Computed values

Q: What does DFT-PBEsol give for Cs2SrMgI2Br4 (I4/mmm, no. 139) (at the lattice parameters of Cs2CaMgI2Br4) (remark: without LO-TO splitting)?
A: The highest-frequency Γ mode without LO–TO splitting is 263 cm-1.